With r2SCAN+rVV10, we obtain for X2 phase Y2SiO5 a change of the mean refractive index with pressure of 4.13 10⁻³ per GPa, a largest stress-optic coefficient of 4.58 per TPa, a largest acousto-optic figure of merit for longitudinal sound of 1.24 10⁻¹⁵ s³/kg and a largest Brillouin figure n⁷p²/ρv of 84.5 10⁻⁹ m² s/kg.

With r2SCAN+rVV10, we obtain for HfO2 (Pbcn) a change of the mean refractive index with pressure of 0.87 10⁻³ per GPa, a largest stress-optic coefficient of 10.93 per TPa, a largest acousto-optic figure of merit for longitudinal sound of 1.15 10⁻¹⁵ s³/kg and a largest Brillouin figure n⁷p²/ρv of 42.5 10⁻⁹ m² s/kg.

Calculations on CuGaSeS (Cc) with r2SCAN+rVV10 yield a change of the mean refractive index with pressure of -10.79 10⁻³ per GPa, a largest stress-optic coefficient of 34.6 per TPa, a largest acousto-optic figure of merit for longitudinal sound of 38.87 10⁻¹⁵ s³/kg and a largest Brillouin figure n⁷p²/ρv of 224.9 10⁻⁹ m² s/kg.

Calculations on CuAlBr4 (P-42c) with r2SCAN+rVV10 yield a change of the mean refractive index with pressure of 42.94 10⁻³ per GPa, a largest stress-optic coefficient of 31.66 per TPa, a largest acousto-optic figure of merit for longitudinal sound of 44.85 10⁻¹⁵ s³/kg and a largest Brillouin figure n⁷p²/ρv of 517 10⁻⁹ m² s/kg.

With r²SCAN, we obtain for SrAl2Si2O8 (C2/c) a change of the mean refractive index with pressure of 2.60 10⁻³ per GPa, a largest acousto-optic figure of merit for longitudinal sound of 0.55 10⁻¹⁵ s³/kg and a largest Brillouin figure n⁷p²/ρv of 40.3 10⁻⁹ m² s/kg.